Simulation summary

Pd6Ag2Sn in C2/m; r2SCAN; R at λ = 450 nm: 54 %; R at λ = 550 nm: 61 %; R at λ = 633 nm: 63 %; R at λ = 650 nm: 63 %
Sc6NiPd5 in Immm; r2SCAN; R at λ = 450 nm: 24 %; R at λ = 550 nm: 43 %; R at λ = 633 nm: 51 %; R at λ = 650 nm: 54 %
Ba2Pd6InAs in R-3m; r2SCAN; R at λ = 450 nm: 52 %; R at λ = 550 nm: 50 %; R at λ = 633 nm: 48 %; R at λ = 650 nm: 48 %
LaAgAl2Si in I4mm; r2SCAN; R at λ = 450 nm: 57 %; R at λ = 550 nm: 52 %; R at λ = 633 nm: 55 %; R at λ = 650 nm: 56 %